RPBE predicts that the (100) face of orthorhombic NiAuSn8 (C222) has a RPBE-calculated adsorption energy E_ads for CH3 of 1.00 eV.